First-principles data

ordered WSe₀.₅Te₁.₅ (No. 12), two-dimensional structure, 2 layers / PBEsol (remark: doubtful) / me* 0.49 m_e
SnGe₂Si₉ (No. 8) / GFN1-xTB (tight binding) (remark: doubtful: the gap is so narrow that the bands may be inverted) / me* 0.29 m_e
ZrTi4N5 (Immm) / PET-MAD-S 1.6 (machine-learned potential) / mean atomic volume 10.1 Å³/atom
TaSi3C2Ge2 (P3m1), (11-20) surface, 6.7 Å film / PBEsol / γ_surf 0.87 J/m2
alpha-dilanthanum trisulfide, (010)-oriented surface, 6.1 Å film / LDA / γ_surf 1.00 J/m2
ordered In₀.₅Al₀.₅Se₀.₅Te₀.₅ (No. 156), antimony substitutional on selenium (next to 3 Al), 12.5% Sb / LDA (remark: doubtful) / net spin magnetisation per cell 0.001 μB / maximum atom-resolved spin moment 0.000 μB
sodium iodide (NaI), slab cut parallel to the (110) plane, about 11 Å thick, with Rb for the outermost Na / HSE06@PBE / conduction band minimum below the vacuum level 1.01 eV
β-bismuth sesquioxide / PBEsol / theoretical minimum vertical band gap 1.379 eV [expt.: band gap = 2.58 eV (β, tetragonal)]
tungsten(IV) telluride (WTe₂), indium substitutional on tungsten in a sheet, 8.33% In / LDA / net spin magnetisation per cell 0.992 μB / maximum atom-resolved spin moment 0.084 μB
ordered In₀.₅Ga₀.₅P₀.₅As₀.₅ (No. 8) / PBE (remark: doubtful: it includes the strain energy of another functional's geometry) / formation energy -0.26 eV atom⁻¹
ordered Sn₀.₅Ge₀.₅Se (No. 26) / rev-vdW-DF2 / formation energy -0.35 eV atom⁻¹
Si₃As₄ (No. 215) / PBE / bulk modulus B0 58 GPa
CuKH₃ (No. 140), rubidium substitutional on potassium, 1 in 8 / r2SCAN+SOC / energy of substitution 0.16 eV
ordered SrZr₀.₅Ti₀.₅O₃ (No. 87), scandium substitutional on titanium, 1 in 4 / LDA+U / theoretical widest band gap in the vicinity of the Fermi level 2.871 eV / theoretical occupied-unoccupied gap 0.000 eV
In2AlAsSb2 (Imm2), (010) surface, 6.6 Å film / LDA / ionization energy 4.97 eV
ordered PbHf₀.₇₅Zr₀.₂₅S₃ (No. 6) / r2SCAN (remark: doubtful: it includes the strain energy of another functional's geometry) / E_mix (ref. PbZrS₃ and PbHfS₃, both Pnma) 0.271 meV atom⁻¹
D03 triiron aluminide, (110)-oriented surface, 8.0 Å film / r2SCAN / net magnetization 1.85 μ_B/atom
IrSi₂ (No. 225) / PBEsol / theoretical bandgap energy 0.00 eV
antifluorite Rb2Se (Fm-3m), (111) surface, 4.6 Å film / r2SCAN+rVV10 / theoretical bandgap energy 2.10 eV
W2C (P-31m), S substituting for C (site 2 of 2), 1 in 9 / r2SCAN+rVV10 / density of states N(E) averaged over approximately EF ± 0.4 eV 0.554 states/eV per atom
SbFeO3 (R3m) / PBE / theoretical widest band gap in the vicinity of the Fermi level 0.849 eV / theoretical occupied-unoccupied gap 0.849 eV
Bi₄O₄TeSe (No. 65) / PBEsol / formation energy -1.01 eV atom⁻¹
YCI, Br substituting for I in a sheet, 1 in 8 / AM05 (remark: doubtful: it includes the strain energy of another functional's geometry) / energy of substitution -0.57 eV
Hf₂Ge (No. 140), neutral hafnium vacancy, under -2% of biaxial strain in the (001) plane, 24-atom cell / LDA / density of states N(E) averaged over approximately EF ± 0.4 eV 0.690 states/eV per atom